Calculated properties

Br8NpRbSn2 in P2/m by r2SCAN+U → other spins edge below the valence band top 0.51 eV, other spins edge above the conduction band bottom 0.03 eV
KRhIO6 in P312 by r2SCAN meta-GGA → other spins edge below the valence band top 0.22 eV, other spins edge above the conduction band bottom 1.80 eV
F4FrMn in P4/n by r2SCAN+U → other spins edge below the valence band top 2.11 eV, other spins edge above the conduction band bottom 1.78 eV
NH4NiGa2(PO4)3·2H2O in C2/c by r2SCAN+U → other spins edge below the valence band top 0.14 eV, other spins edge above the conduction band bottom 0.23 eV
Bi2CaO6Sc in R3 by r2SCAN meta-GGA → other spins edge below the valence band top 0.25 eV, other spins edge above the conduction band bottom 3.34 eV
CrLiO7P2 in P21 by r2SCAN+U → other spins edge below the valence band top 0.83 eV, other spins edge above the conduction band bottom 1.13 eV
GaGdGe2O7 in P21/c by r2SCAN meta-GGA → other spins edge below the valence band top 0.02 eV, other spins edge above the conduction band bottom 0.06 eV
NbO4V in C2 by r2SCAN+U → other spins edge below the valence band top 2.46 eV, other spins edge above the conduction band bottom 0.03 eV